Simulation summary

## LiSbF6 (R-3)
r2SCAN+rVV10 results
heat of formation: -2.78 eV per atom

## Ca4S3F2 (R-3m)
hybrid DFT (HSE06) results
theoretical band-gap energy: 3.92 eV

## RbHf2N3 (P-3m1)
the learned potential PET-MAD, at its own relaxed structure and not DFT's results
MLIP-relaxed volume: 14.34 A^3/atom
formation energy from a machine learning potential at its own optimized geometries: -1.569 eV per atom
ML-potential decomposition energy (negative if stable, all structures relaxed with the same potential): -75 meV/atom

## LiInMo2O8 (C2/c)
DFT (r2SCAN) results
heat of formation: -2.12 eV per atom

## CsIr2P2 (I4/mmm), (001) slab, terminated at a different atomic plane
DFT (r2SCAN) results
surface energy: 0.61 J m⁻²

## SrRh2Ge2 (I4/mmm)
DFT (r2SCAN) results
net magnetic moment μ: 0.00 μ_B/atom

## Y2HgSe4 (P-3m1), (01-12) surface
r2SCAN+rVV10 results
remark: perhaps lowered by a distortion
surface energy: 0.50 J m⁻²

## CsCaAl6Ge2 (P4/mmm)
DFT (PBE) results
density: 3.25 g/cm^3
decomposition energy (negative if stable): 21 meV/atom
atomisation energy per atom: 3.25 eV per atom
electronic density of states at the Fermi level N(EF): 0.21 per eV per atom